DFT results

* the gas-phase reaction Ag(NEt2) → Ag(NHEt) + C2H4: r2SCAN-D4//PBE0-D3(BJ) (remark: not checked against measurements) reaction enthalpy ΔH_r at T = 298 K 92.2 kJ/mol
* InGaZnO4 in the amorphous state, In atom (bonded to 6 O; 3.92 Å from the defect) at an O vacancy (charge +2; the missing O was bonded to 1 In and 3 Zn; nearest metals Zn at 2.0 Å, In at 2.2 Å, Zn at 2.4 Å, Zn at 2.7 Å and Zn at 3.3 Å): LAK on r2SCAN geometries (remark: such values missed their lab check, which had only other elements; a learned potential made the glass; includes a lasting rearrangement of the glass) ¹¹⁵In NMR quadrupolar coupling parameter C_Q -121 MHz
* one Ca atom on substrate-free monolayer 1H-WSe2 with one vacant W site, where it lands from above, in a periodic sheet of 80 atoms: r2SCAN+rVV10 absolute HOMO level on the vacuum scale, atom side -4.21 eV, ε_LUMO relative to E_vac on the atom's side -3.81 eV
* α-Al2O3, chromium replacing aluminum (Cr_{Al}), in its lowest form at each charge: HSE (remark: not checked against measurements) trap level E_t − E_v (0/1+) 1.50 eV, d(E_T − E_V)/dp, +1/0 level 8 meV/GPa, ∂(E_CBM − ε(+1/0))/∂P 44 meV/GPa
* wurtzite-type Al0.67Sc0.33N with calcium substituted on 4.17% and silicon on 4.17% of the cation sites, stress-free, one quasi-random Al28Sc16Si2Ca2N48 cell: GGA-PBEsol (remark: the same calculation in HSE06 missed its lab check) computed E_g (counting any defect levels) 2.85 eV
* diamond cubic Si (Fd-3m), interstitial C, charge -1, spin 1/2, about Cs symmetry, nucleus: Si with 4 Si at 2.37 to 2.44 Å, 3.36 Å from the atom with the most spin: r2SCAN on HSE06 geometries (remark: the isotropic part lacks core polarization) isotropic hyperfine constant a(²⁹Si) -61.4 MHz, anisotropic part b of the silicon-29 hyperfine interaction (where A∥ = a + 2b) 2.89 MHz
* rutile-type TiO2 with 1 substitutional Dy on the Ti sublattice and 1 interstitial H per 8-formula-unit cell, lowest arrangement found, stress-free, space group P1, the ideal rutile cell's axes a ≤ b: r2SCAN+rVV10 (remark: not checked against measurements) unit-cell dimension a 4.634 angstrom, cell length b 4.753 angstrom, cell length c 3.027 angstrom, cell volume per formula unit 33.29 Å3, max(abs(α − 90°), abs(β − 90°), abs(γ − 90°)) 3.1 degrees
* Ag at the Cu/TiN coincidence phase boundary with (111) planes facing each other and N-terminated TiN, most stable site, one solute atom per 0.66 nm², matched at 4:3 surface cells, rotated by 30°, TiN strained by -2.4% and -2.4%: r²SCAN (remark: an idealized interface, with no sites tried inside the TiN) closest Ag-Cu separation at the solute atom 2.58 angstrom, Q_Bader(Ag solute) -0.17 e, Voronoi polyhedral volume of the Ag solute atom 12.4 Å3
* Mo(CH2CHCH2)Cp(CO)2 adsorbed on Mo(110) precovered with 4.6 O per nm², 1.75 nm² cell: optB88-vdW//rev-vdW-DF2 (remark: the same calculation in rev-vdW-DF2 missed its lab check on clean surfaces) adsorption energy, with more negative values meaning stronger binding -4.32 eV
* an extra Mo atom in amorphous Ta50Si20N30, relaxed from the largest voids, mean over sites: RPBE on r2SCAN geometries (remark: the same calculation in r2SCAN missed its lab check; a learned potential made the glass; the glass settled further at some sites; a lower path may be missing; single hops understate the barrier to diffusion) smallest single-jump activation barrier 1.84 eV, transition-state solution energy for the easiest hop, relative to bulk molybdenum 2.04 eV
* θ-CuAl2(001), Al-terminated: cyclo[CH2CH2CH2CH2CH2]* → cyclo[CH2CH2CH2CH2CH]* + H*: harmonic transition-state theory on RPBE//rev-vdW-DF2 (remark: the reactant is unbound in this method, so this means little) log10 k_fwd (s⁻¹) at 200 °C -2.4, log10 k_fwd (s⁻¹) at 300 °C 0.1, log10 k_fwd (s⁻¹) at 400 °C 1.8
* reaction Ti(N(CH3)2)3(Cp)* → Ti(N(CH3)2)2(Cp)* + N(CH3)2* on Al-terminated γ-TiAl(110): rev-vdW-DF2 (remark: this method puts whole depositions too far uphill) reaction energy at infinite separation of the adsorbed species -1.60 eV
* PbBa (No. 63), r2SCAN structure, axes c < a < b: r2SCAN+SOC + Boltzmann transport with a constant mean free path (remark: the same calculation in r2SCAN missed its lab check; so anisotropic that a polycrystal's value can lie far from the mean) effective carrier density derived from the magnitude of the averaged Hall coefficient at 295 K 0.241 ×10²² cm⁻³, 295 K Hall mobility per nm of MFP 4.12 cm²/(V s)
* the reaction Al(CH3)2Cl2* → Al(CH3)2Cl* + Cl* on Al-terminated RuAl(100): harmonic transition-state theory on RPBE//rev-vdW-DF2 log10 k_fwd (s⁻¹) at 200 °C 13.0, log10 k_fwd (s⁻¹) at 300 °C 13.1, log10 k_fwd (s⁻¹) at 400 °C 13.1, common logarithm of the rate constant of the back reaction in s⁻¹ per site, at 300 °C and unit coverages 8.3
* (111) twin grain boundary in MnP-type NiSi decorated with interstitial N atoms, 0.88 solute atoms per nm²: GGA-PBEsol (remark: not checked against measurements) segregation energy at the most favorable site relative to the corresponding bulk NiSi site, negative if segregating -1.20 eV
* coherently strained Pd on Pt(111), 3 monolayers: r2SCAN+rVV10 (remark: the slab's magnetism may be an artefact) electron work function 5.25 eV, shortest bond from the contact layer to a substrate Pt atom 2.76 angstrom, average Bader charge of the first-layer atoms 0.06 e, magnitude of the topmost atomic layer's Hirshfeld magnetic moment per atom (spin only) 0.40 μ_B, surface d-band center vs. E_F, top layer -1.85 eV